Calculated properties

[DFT (LDA)] CuO in P42/mmc: unit-cell parameter a = 2.860 Å, c lattice constant = 5.057 Å
[DFT-PBE] ScInSiGeO7 in P1: Ge–neighbour distance averaged over the 4 closest atoms = 1.765 Å
[MACE-MPA-0 (machine-learned potential)] ordered Si0.5Ge0.5 in Iba2: E_f = 0.16 eV atom⁻¹
[r2SCAN+D3(BJ)] 1T-TiTe2, two-dimensional crystal, 5 layers: density of electronic states g(E) within roughly 0.2 eV on either side of the Fermi level = 0.412 states/eV per atom
[DFT-PBEsol] K2HgO2 in I4/mmm, (100) surface, 7.8 Å film: avg. NN distance r_NN = 2.176 Å, slab thickness between the outermost nuclei = 6.067 Å, minimum nearest-neighbour distance = 1.966 Å
[PBE+rVV10L] TaNbO5 in Pmn21, (100) surface, 7.7 Å film: calculated smallest valence-to-conduction band gap at the same k-point = 2.910 eV
[SevenNet-l3i5 (machine-learned potential)] ZrHfN(100) surface in Pmn21, 8.2 Å film: E_surf = 1.32 J/m^2
[DFT-PBE] Si4GeC3 in P-43m, P_{Ge}, 1 in 4 (remark: doubtful: it includes the strain energy of another functional's geometry): substitutional energy = -2.55 eV